Computed values

r2SCAN run on HgIn2Se2Te2 (C2), lead dopant on an indium site (site 1 of 2), 1 in 10 finished: a = 8.682 angstrom, b = 12.03 angstrom, c = 6.220 angstrom, mean dopant-site bond length (CN = 4) = 2.903 angstrom, ΔV_atom/V_atom = 1.144 %
HSE06 run on PTO (P2_1/m) finished: a = 6.231 angstrom, b = 3.834 angstrom, c = 6.823 angstrom
r2SCAN run on Fe-Pt compound Fe2Pt (Fd-3m) finished: a = 6.777 angstrom
r2SCAN run on ordered Mg0.5Zn0.5O (Cmmm), nitrogen dopant on an oxygen site (site 3 of 4), 1 in 12 finished: a = 4.256 angstrom, b = 12.74 angstrom, c = 4.221 angstrom, mean dopant-site bond length (CN = 6) = 2.102 angstrom, ΔV_atom/V_atom = 0.220 %
r2SCAN run on Sc12FeAl3 (P4/mmm) finished: a = 4.435 angstrom, c = 17.58 angstrom
r2SCAN run on Al2BaS2Se2 (Cccm) finished: a = 6.078 angstrom, b = 11.28 angstrom, c = 11.26 angstrom, density = 3.557 g/cc, mean nearest-neighbor separation = 2.448 angstrom, mean Ba–neighbor distance (8 nearest neighbors) = 3.350 angstrom
r2SCAN run on 15R-zinc sulphide, gold dopant on a zinc site (site 4 of 5), 1 in 15 finished: a = 3.808 angstrom, c = 47.16 angstrom, mean dopant-site bond length (CN = 4) = 2.454 angstrom, ΔV_atom/V_atom = 0.831 %
PBEsol run on Ti-Pt compound Ti3Pt (Pm-3n), gold dopant on a titanium site, 1 in 24 finished: a = 4.983 angstrom, mean dopant-site bond length (CN = 14) = 2.910 angstrom, ΔV_atom/V_atom = 0.083 %